Within HSE06 hybrid DFT, the (Zr_Hf–V_O) defect complex in ferroelectric orthorhombic HfO2 (charge +1, spin 1/2, on the O site with 3 Hf at a mean 2.10 Å, about C1 symmetry, nucleus: O with 3 Hf at 2.13 to 2.27 Å and 1 Zr at 2.16 Å, 2.16 Å from the atom with the most spin) (remark: the electron may be partly the host's own) is found to have a net p spin on the atom (in its PAW sphere) of 0.009 electrons.
The (Be_Si–Ti_Si) defect complex in 4H-SiC (4H polytype, charge 0, spin 1, on the hexagonal site of Si and the quasi-cubic site of Si, about Cs symmetry, nucleus: Be with 4 C at 1.79 to 2.05 Å, part of the defect, 2.04 Å from the atom with the most spin) was studied in HSE06 hybrid DFT, where its net p spin on the atom (in its PAW sphere) equals 0.062 electrons.
The (La_Zr–V_O) defect complex in zircon-type ZrSiO4 (charge 0, spin 1/2, about Cs symmetry, nucleus: O with 1 Si at 1.61 Å and 2 Zr at 2.22 to 2.26 Å, 1.61 Å from the atom with the most spin) was studied in HSE06 hybrid DFT (remark: this charge is never the stable one), where its net p spin on the atom (in its PAW sphere) equals 0.063 electrons.
Within HSE06 hybrid DFT, the (C_O–F_O) defect complex in alpha-Al2O3 (R-3c) (charge +1, spin 1, about C1 symmetry, nucleus: O with 4 Al at 1.86 to 1.98 Å, 2.72 Å from the atom with the most spin) (remark: the ground state is unsure) is found to have a net p spin on the atom (in its PAW sphere) of 0.029 electrons.
The (N_O–Si_Hf) defect complex in HfZrO4 (Pc) (polar orthorhombic phase, Hf and Zr in alternate (001) planes, charge +2, spin 1/2, on the O site with 2 Hf and 2 Zr at a mean 2.19 Å, about C1 symmetry, nucleus: O with 1 Hf at 2.07 Å and 2 Zr at 2.11 to 2.18 Å, 2.51 Å from the atom with the most spin) was studied in HSE06 hybrid DFT, where its net p spin on the atom (in its PAW sphere) equals 0.049 electrons.
Within HSE06 hybrid DFT, the (B_Ga–Mg_Ga) defect complex in wurtzite GaN (charge 0, spin 1/2, about C1 symmetry, nucleus: N with 4 Ga at 1.94 to 1.96 Å, 2.97 Å from the atom with the most spin) is found to have a net p spin on the atom (in its PAW sphere) of 0.032 electrons.
The (N_O–Sc_Zr) defect complex in monoclinic ZrO2 (charge -1, spin 1/2, on the O site with 4 Zr at a mean 2.21 Å, about C1 symmetry, nucleus: O with 3 Zr at 2.13 to 2.25 Å and 1 Sc at 2.20 Å, 2.75 Å from the atom with the most spin) was studied in HSE06 hybrid DFT (remark: this charge is never the stable one), where its net p spin on the atom (in its PAW sphere) equals 0.024 electrons.
Within HSE06 hybrid DFT, the (Mg_B–V_N) defect complex in h-BN (P63/mmc) (at the measured lattice, charge +1, spin 1/2, about Cs symmetry, nucleus: N with 2 B at 1.42 Å and 1 Mg at 1.98 Å, with the most spin, mean of 2 alike) is found to have a net p spin on the atom (in its PAW sphere) of 0.292 electrons.